r²SCAN gives the (0001) surface of BaSr3Ni4 (space group P3m1) a surface energy per unit area of 0.28 J m-2.
r²SCAN predicts that a (11-1)-oriented surface of LiTl$_{11}$Pa$_4$F$_{32}$ (space group Cm, No. 8) has a surface energy per unit area of 0.17 J m-2.
r²SCAN gives the (010) surface of LaV3O9 (space group C2221) a surface energy per unit area of 0.38 J m-2.
r²SCAN predicts that a (0001)-oriented surface of Ti$_3$Mo$_2$GeC$_4$ (space group P6$_3$/mmc, No. 194) has a surface energy per unit area of 1.79 J m-2.
r²SCAN predicts that a (111)-oriented surface of Sr$_2$Ru$_3$O$_8$ (space group C2/m, No. 12) has a surface energy per unit area of 0.92 J m-2.
r²SCAN predicts that the (110) surface of Sc7Pd40Sn8Si (space group I4/mmm) has a surface energy per unit area of 1.48 J m-2.
r²SCAN gives a (01-12)-oriented surface of Ru$_2$B (space group P-3m1, No. 164) a surface energy per unit area of 1.86 J m-2.
r2SCAN+rVV10 predicts that the (100) surface of Cd3ZnTe4 (space group Pmn21) has a surface energy per unit area of 0.35 J m-2.
r²SCAN gives a (001)-oriented surface of Ti$_2$NbRh$_2$Au$_2$ (space group I4/mmm, No. 139) a surface energy per unit area of 0.86 J m-2.
r2SCAN+rVV10 gives the (11-1) surface of YCdAsSe (space group C2/m) a surface energy per unit area of 0.71 J m-2.
r2SCAN+rVV10 predicts that a (310)-oriented surface of Na$_2$CuSb (space group Cmcm, No. 63) (remark: perhaps lowered by a distortion) has a surface energy per unit area of 0.58 J m-2.
r²SCAN gives a (011)-oriented surface of OsGa$_2$ (space group Fddd, No. 70) a surface energy per unit area of 1.84 J m-2.
r²SCAN predicts that the (001) surface of Zr19C16As4 (space group C2/m) has a surface energy per unit area of 1.88 J m-2.
r²SCAN gives a (11-20)-oriented surface of HfTi$_2$Mo$_3$C$_6$ (space group P6$_3$22, No. 182) a surface energy per unit area of 2.88 J m-2.
r²SCAN gives a (111)-oriented surface of L21 Fe$_2$TaAl (without spin polarization) (remark: may be polar) a surface energy per unit area of 3.82 J m-2.
r²SCAN gives the (013) surface of Ba2AlSbS2 (space group Pnma) a surface energy per unit area of 0.56 J m-2.
r²SCAN gives a (110)-oriented surface of YPd$_4$Cu$_6$Au$_2$ (space group Cm, No. 8) a surface energy per unit area of 1.49 J m-2.
r²SCAN predicts that a (110)-oriented surface of Pb$_4$Rh$_6$O$_{19}$ (space group I23, No. 197) has a surface energy per unit area of 0.88 J m-2.
r2SCAN+rVV10 predicts that the (001) surface of NaAlZr2N4 (space group Cmcm) (remark: may be polar) has a surface energy per unit area of 1.78 J m-2.
r²SCAN gives a (0001)-oriented surface of Pd$_2$Ti$_4$N$_3$ (space group P-3m1, No. 164) a surface energy per unit area of 1.05 J m-2.
r2SCAN+rVV10 gives the (121) surface of In2GeS4 (space group Imma) a surface energy per unit area of 0.43 J m-2.
r2SCAN+rVV10 predicts that a (100)-oriented surface of BaSrC$_3$ (space group Cm, No. 8) (remark: may be polar) has a surface energy per unit area of 0.75 J m-2.
r²SCAN gives a (11-22)-oriented surface of HoGa$_2$ (space group P6/mmm, No. 191) a surface energy per unit area of 1.28 J m-2.
r2SCAN+rVV10 gives a (211)-oriented surface of KGaTe$_2$ (space group I4/mcm, No. 140) a surface energy per unit area of 0.35 J m-2.
r²SCAN predicts that the (021) surface of Hf3GeSi5 (space group Cmcm) has a surface energy per unit area of 1.33 J m-2.
r²SCAN gives a (10-14)-oriented surface of MgZr$_2$N (space group R-3m, No. 166) a surface energy per unit area of 1.41 J m-2.
r2SCAN+rVV10 gives a (110)-oriented surface of monoclinic InVO$_4$ (space group C2/m, No. 12) a surface energy per unit area of 0.59 J m-2.
r²SCAN predicts that a (100)-oriented surface of Ti$_3$BO (space group Pnma, No. 62) has a surface energy per unit area of 2.51 J m-2.
r²SCAN predicts that the (011) surface of WAlSi (space group Fdd2) has a surface energy per unit area of 2.34 J m-2.
r2SCAN+rVV10 predicts that the (001) surface of Ba3GaSb3 (space group Cmce) has a surface energy per unit area of 0.40 J m-2.
r²SCAN predicts that the (110) surface of Rh2TiIn (space group I4/mmm) has a surface energy per unit area of 2.08 J m-2.
r²SCAN predicts that a (010)-oriented surface of ordered In$_{0.5}$Al$_{0.5}$N (space group Pna2$_1$, No. 33) has a surface energy per unit area of 1.95 J m-2.